DFT results

We ran DFT (PBEsol) on NaBi2NbO6 (P21/c) and found that its bulk modulus B$_{0}$ is 84 GPa.

When ordered BaSe$_{0.8}$Te$_{0.2}$ (Immm) is calculated with DFT (PBEsol), the bulk modulus B$_{0}$ is 38 GPa.

We ran SevenNet-l3i5 (machine-learned potential) on LiBaBiI$_{3}$Cl$_{3}$ (P1) and found that its bulk modulus B$_{0}$ is 17 GPa.

When KBaMo$_{6}$Te$_{6}$ (P-6) is calculated with PET-OMat-S (machine-learned potential), the bulk modulus B$_{0}$ is 35 GPa.

We ran DFT (PBEsol) on ordered Cd$_{0.8}$Hg$_{0.2}$Se$_{0.2}$Te$_{0.8}$ (Imm2) and found that its bulk modulus B$_{0}$ is 43 GPa.

We ran hybrid DFT (HSE06) on K$_{3}$ScTa$_{2}$O$_{9}$ (P-3m1) and found that its bulk modulus B$_{0}$ is 150 GPa.

We ran DFT (PBEsol) on MgSc$_{4}$C$_{2}$S (P-6m2) and found that its bulk modulus B$_{0}$ is 83 GPa.

We ran PET-MAD-S 1.6 (machine-learned potential) on Tl6SePo2 (C2/m) and found that its bulk modulus B$_{0}$ is 13 GPa.

When Ir$_{4}$Rh$_{6}$NiPt$_{3}$ (P1) is calculated with PET-OMat-S (machine-learned potential), the bulk modulus B$_{0}$ is 268 GPa.

When Nb$_{2}$Sn (I4/mmm) is calculated with DFT (PBEsol), the bulk modulus B$_{0}$ is 166 GPa.

We ran MACE-MPA-0 (machine-learned potential) on MoNiB$_{2}$ (Pnma) and found that its bulk modulus B$_{0}$ is 260 GPa.

We ran rev-vdW-DF2 on ordered HgSe$_{0.5}$S$_{0.5}$ (P2$_{1}$/m) and found that its bulk modulus B$_{0}$ is 21 GPa.

When Zr$_{6}$C$_{5}$ (C2/m) is calculated with PET-MAD-S 1.6 (machine-learned potential), the bulk modulus B$_{0}$ is 166 GPa.

We ran DFT (PBEsol) on Mg4Sc3Ag (P4/mmm) and found that its bulk modulus B$_{0}$ is 55 GPa.

We ran DFT (PBEsol) on MgYNi2Si2 (P-3m1) and found that its bulk modulus B$_{0}$ is 121 GPa.

When Ca$_{6}$HfSe$_{6}$S$_{2}$ (I4/mmm) is calculated with DFT (PBEsol), the bulk modulus B$_{0}$ is 48 GPa.